V8Rh [I4/mmm], +2.4% uniaxial strain along [001], other dimensions held; PBEsol (remark: without LO-TO splitting); highest zone-center phonon frequency 319 cm⁻¹